MACE-MPA-0 (machine-learned potential) run on Nb4Pd (C2/m) (remark: without LO-TO splitting) finished: highest zone-center phonon = 200 cm⁻¹
DFT (PBEsol) run on BiSbO3 (Pna2_1), [100] axis strained by +3%, remaining dimensions unchanged (remark: without LO-TO splitting) finished: highest zone-center phonon = 629 cm⁻¹